BaSr$_{2}$BiIBr$_{2}$ [P4/mmm] / hybrid DFT (HSE06) / total magnetic moment per atom: 0.0 μB per atom
ZrO(OH)$_{2}$ [P2$_{1}$/c] / PBE0 / total magnetic moment per atom: 0.0 μB per atom
hafnium tin oxide HfSn$_{4}$O$_{10}$ [Pmma] / DFT (r2SCAN) / total magnetic moment per atom: 0.0 μB per atom
Sc4TcPt11 [I4/mmm] / DFT (r2SCAN) / total magnetic moment per atom: 0.0 μB per atom
ScSbSi2S6 [R3] / r²SCAN+rVV10 / total magnetic moment per atom: 0.0 μB per atom
Au3Ti10N9 [P4mm] / DFT (r2SCAN) / total magnetic moment per atom: 0.0 μB per atom
La-Ir-Ga compound LaIrGa$_{2}$ [Cmcm] / DFT (r2SCAN) / total magnetic moment per atom: 0.0 μB per atom
Ta4NbWRe4 [I4/mmm] / DFT (r2SCAN) / total magnetic moment per atom: 0.0 μB per atom
BaSi2Te5 [Fd-3m] / DFT (r2SCAN) / total magnetic moment per atom: 0.0 μB per atom
iron arsenide Fe$_{5}$As$_{4}$ [I4/m] / DFT (r2SCAN) / total magnetic moment per atom: 1.3 μB per atom
gold scandium sulfide AuScS$_{2}$ [R$\bar{3}$m] / r²SCAN+rVV10 / total magnetic moment per atom: 0.0 μB per atom
MgP2H4 [I-42d] / hybrid DFT (HSE06) / total magnetic moment per atom: 0.0 μB per atom
potassium lithium silicide K$_{3}$LiSi$_{4}$ [P2$_{1}$3] / r²SCAN+rVV10 / total magnetic moment per atom: 0.0 μB per atom
TaHSe$_{2}$ [R3m] / r²SCAN+rVV10 / total magnetic moment per atom: 0.0 μB per atom
cadmium zinc beryllium sulfide Cd$_{3}$ZnBe$_{2}$S$_{6}$ [I$\bar{4}$2d] / r²SCAN+rVV10 / total magnetic moment per atom: 0.0 μB per atom
molybdenum iridium carbide Mo$_{3}$IrC$_{2}$ [P$\bar{6}$m2] / DFT (r2SCAN) / total magnetic moment per atom: 0.0 μB per atom